DFT results

formula & space group & case & theory & result \\
\hline
MnAuZn$_{2}$ & P4/mmm & (110) face, slab thickness = 7.8 Å & PET-OMat-S (machine-learned potential) & surface energy γ 1.11 J/m2 \\
β-PbO & - & two-dimensional structure, number of layers: 2 & PBE+D3(BJ) & mean distance to the closest neighbouring atom 2.253 angstrom; thickness between the outermost atoms 8.642 angstrom; average interlayer spacing 5.916 angstrom \\
Zr2AlC MAX phase & P63/mmc & (11-20) surface, 8.2 Å film & DFT-PBEsol & work function φ 3.02 eV \\
marcasite FeS2 & Pnnm & - & DFT-HSE06 & calculated maximum bandgap in the neighbourhood of the Fermi energy 2.303 eV; calculated E$_{LUMO}$ − E$_{HOMO}$ 2.303 eV \\